Calculated properties

Calculations on Hf₃Pt₂Si₃ [#63] with DFT-r2SCAN yield an avg. Im ε_inter for λ from 800 to 2500 nm of 25.
Calculations on YRh₂Ge [#139] with DFT-r2SCAN yield an avg. Im ε_inter for λ from 800 to 2500 nm of 17.
Calculations on Sr₄PtAu [#123] with DFT-r2SCAN yield an avg. Im ε_inter for λ from 800 to 2500 nm of 22.
With DFT-r2SCAN, we obtain for NbPd₂Au₂ [#12] an avg. Im ε_inter for λ from 800 to 2500 nm of 32.
With DFT-r2SCAN, we obtain for Hf4MnIn3 [P4/mmm] an avg. Im ε_inter for λ from 800 to 2500 nm of 32.
With DFT-r2SCAN, we obtain for MoMnInC [#164] an avg. Im ε_inter for λ from 800 to 2500 nm of 24.
Calculations on ScIr₂PdB [#123] with DFT-r2SCAN yield an avg. Im ε_inter for λ from 800 to 2500 nm of 28.
With DFT-r2SCAN, we obtain for Ca₃Ni₂Cu₂Sb₄ [#164] an avg. Im ε_inter for λ from 800 to 2500 nm of 13.
Calculations on FeSi₃ [#11] with DFT-r2SCAN yield an avg. Im ε_inter for λ from 800 to 2500 nm of 14.
With DFT-r2SCAN, we obtain for Pd5Sn2 [Ibam] an avg. Im ε_inter for λ from 800 to 2500 nm of 33.
Calculations on Sr₂Sc₂Bi₂As [#139] with r2SCAN+rVV10 yield an avg. Im ε_inter for λ from 800 to 2500 nm of 8.1.
Calculations on ordered Ba₀.₅Sr₀.₅AlGe [#164] with DFT-r2SCAN yield an avg. Im ε_inter for λ from 800 to 2500 nm of 8.1.
With DFT-r2SCAN, we obtain for RhCuZn2 [P4/mmm] an avg. Im ε_inter for λ from 800 to 2500 nm of 31.
With DFT-r2SCAN, we obtain for BaPdGe₂ [#166] an avg. Im ε_inter for λ from 800 to 2500 nm of 19.
Calculations on LaY₂RhAl₃Si₂ [#38] with DFT-r2SCAN yield an avg. Im ε_inter for λ from 800 to 2500 nm of 18.
With DFT-r2SCAN, we obtain for CaAuGaAl₂ [#107] an avg. Im ε_inter for λ from 800 to 2500 nm of 15.
Calculations on Y3Cu4Ge4 [Immm] with DFT-r2SCAN yield an avg. Im ε_inter for λ from 800 to 2500 nm of 31.
With DFT-r2SCAN, we obtain for NbCrCo [Imma] an avg. Im ε_inter for λ from 800 to 2500 nm of 53.
Calculations on Y₃Zr₄ [#176] with DFT-r2SCAN yield an avg. Im ε_inter for λ from 800 to 2500 nm of 42.
With DFT-r2SCAN, we obtain for Y₂CuGa₃ [#156] an avg. Im ε_inter for λ from 800 to 2500 nm of 27.
Calculations on Ti₃Cu₂Ga [#123] with DFT-r2SCAN yield an avg. Im ε_inter for λ from 800 to 2500 nm of 34.
With DFT-r2SCAN, we obtain for Ca4InSn3 [Pmm2] an avg. Im ε_inter for λ from 800 to 2500 nm of 8.5.
Calculations on La₂IrCu [#38] with DFT-r2SCAN yield an avg. Im ε_inter for λ from 800 to 2500 nm of 23.
Calculations on ordered Mg₀.₈Zn₀.₂Pt [#123] with DFT-r2SCAN yield an avg. Im ε_inter for λ from 800 to 2500 nm of 20.
Calculations on Ag₂Nb₃AsS₆ [#38] with DFT-r2SCAN yield an avg. Im ε_inter for λ from 800 to 2500 nm of 6.8.
With DFT-r2SCAN, we obtain for Y₄PdSe₃ [#65] an avg. Im ε_inter for λ from 800 to 2500 nm of 21.
Calculations on LaNi₂ [#141] with DFT-r2SCAN yield an avg. Im ε_inter for λ from 800 to 2500 nm of 32.
Calculations on Y₄PtGe₈ [#25] with DFT-r2SCAN yield an avg. Im ε_inter for λ from 800 to 2500 nm of 31.
Calculations on TiPtAu [P4/nmm] with DFT-r2SCAN yield an avg. Im ε_inter for λ from 800 to 2500 nm of 11.
With DFT-r2SCAN, we obtain for Y₂ZrAl [#44] an avg. Im ε_inter for λ from 800 to 2500 nm of 34.
With DFT-r2SCAN, we obtain for PtZn₂Al₆ [#71] an avg. Im ε_inter for λ from 800 to 2500 nm of 21.
Calculations on Pd₈In₂S [#123] with DFT-r2SCAN yield an avg. Im ε_inter for λ from 800 to 2500 nm of 52.